Simulation summary

When the (10-14) surface plane of RbLuS2 (R-3m) (outermost layer S, subsurface RbLu, from the bulk band edges) is calculated with HSE06 hybrid DFT, the EA is 1.9 eV.
When the (101) surface plane of Cu2FeSiSe4 (I-42m) (outermost layer a half layer of Fe, subsurface Se, from the bulk band edges) is calculated with r2SCAN meta-GGA, the EA is 4.8 eV.
We ran r2SCAN meta-GGA on the (111) surface plane of CsCl-type strontium sulphide (outermost layer a half layer of Sr, subsurface S, from the bulk band edges) and found that its EA is 1.6 eV.
We ran r2SCAN meta-GGA on the (100) surface plane of KNOF2 (Pnma) (outermost layer N, subsurface O, from the bulk band edges) and found that its EA is 2.9 eV.